With PBEsol on HSE06 geometries, we obtain for the gallium–vacancy complex (Ga(Sn)–Vac(O)) in rutile SnO2 (charge +2, spin 1/2, about Cs symmetry, nucleus: Sn with 6 O at 2.05 to 2.11 Å, 4.7 Å from the atom with the most spin, mean of 2 alike) (remark: the isotropic part lacks core polarization) an isotropic ¹¹⁹Sn hyperfine coupling constant A_iso of 26.6 MHz and an anisotropic ¹¹⁹Sn hyperfine coupling constant b (A∥ = a + 2b) of -0.88 MHz.